First-principles data

Q: What does r2SCAN+rVV10 give for CaF2-type NiSi2 (111)/trirutile MgSb2O6 (001) (remark: this method failed a lab check: work of separation)?
A: The ideal work of separation (W_sep) is 3.33 J/m2.

Q: What does r2SCAN+rVV10 give for In(101) on Ta2C(01−12) (anti-CdI2 structure)?
A: The separation work is 2.86 J/m2, the adhesion work (no more than twice the surface energy of the metal) is 1.03 J/m2, the contact angle (CA) is 0 ° and the interfacial separation is 1.84 angstrom.

Task: estimate the r2SCAN+rVV10 result for cubic MgAu (110)/tetragonal InGaP2 (112) [zincblende (110)] (remark: this method failed a lab check: work of separation).
Answer: ideal work of separation (W_sep) 1.32 J/m2

Q: What does r2SCAN+rVV10 give for tetragonal ZnSnAs2 (110)/orthorhombic Sr2Ta2O7 (010)?
A: The ideal work of separation (W_sep) is 0.68 J/m2, the minimum distance across the interface d_min is 2.23 angstrom and the interface dipole is 1.24 eV.

Task: estimate the r2SCAN+rVV10 result for kesterite-type Cu2ZnGeTe4 (001)/tetragonal LaCuOSe (100).
Answer: ideal work of separation (W_sep) 0.85 J/m2, minimum distance across the interface d_min 1.90 angstrom and interface dipole 1.61 eV

Task: estimate the r2SCAN+rVV10 result for cubic NbC (100)/monoclinic HfZrO4 (001) [ferroelectric hafnia (100)] (remark: this method failed a lab check: work of separation).
Answer: ideal work of separation (W_sep) 1.86 J/m2

Q: What does r2SCAN+rVV10 give for Fm-3m Au(111) on P-3m1 Ho2O2Se(0001) (remark: this method failed a lab check: work of separation)?
A: The ideal work of separation (W_sep) is 0.82 J/m2.

Q: What does r2SCAN+rVV10 give for tetragonal TiAl (110)/orthorhombic RuSb2 (010) (remark: this method failed a lab check: work of separation)?
A: The ideal work of separation (W_sep) is 2.06 J/m2.

Task: estimate the r2SCAN+rVV10 result for SiO2 (0001) (quartz type) with an Ag (001) overlayer (remark: this method failed a lab check: a work of adhesion's change between two substrates).
Answer: separation work 0.32 J/m2, adhesion work (no more than twice the surface energy of the metal) 0.32 J/m2 and contact angle (CA) 139 °
Experiment gives Ag on SiO2 a work of adhesion of 0.174 J/m² (1373 K, liquid metal, in He-5%H2, sessile drop).

Task: estimate the r2SCAN+rVV10 result for W(110) on V-ended V3Si(111) (A15 structure).
Answer: separation work 4.93 J/m2, adhesion work (no more than twice the surface energy of the metal) 4.93 J/m2, contact angle (CA) 75 ° and interfacial separation 1.91 angstrom

Task: estimate the r2SCAN+rVV10 result for NaCl-type TbAs (100)/tetragonal LaOBr (001) (remark: this method failed a lab check: work of separation).
Answer: ideal work of separation (W_sep) 0.66 J/m2

Q: What does r2SCAN+rVV10 give for ζ-Fe2N-type Mo2C (111) with a Sb (0001) overlayer?
A: The separation work is 1.89 J/m2, the contact angle (CA) is 0 ° and the interfacial separation is 1.29 angstrom.

Task: estimate the r2SCAN+rVV10 result for cubic SrO (100)/cubic C (100).
Answer: ideal work of separation (W_sep) 0.59 J/m2, minimum distance across the interface d_min 2.98 angstrom and interface dipole -1.10 eV

Q: What does r2SCAN+rVV10 give for tetragonal InGaSb2 (100) [zincblende (110)]/orthorhombic CaSnO3 (100)?
A: The ideal work of separation (W_sep) is 1.02 J/m2, the minimum distance across the interface d_min is 1.83 angstrom and the interface dipole is -0.71 eV.

Task: estimate the r2SCAN+rVV10 result for scheelite-type PbWO4 (101) with a Tl (0001) overlayer (remark: this method failed a lab check: a work of adhesion's change between two substrates).
Answer: separation work 0.39 J/m2, adhesion work (no more than twice the surface energy of the metal) 0.39 J/m2 and contact angle (CA) 100 °

Task: estimate the r2SCAN+rVV10 result for cubic Fe (100)/tetragonal PbTiO3 (100) (remark: this method failed a lab check: work of separation).
Answer: ideal work of separation (W_sep) 2.63 J/m2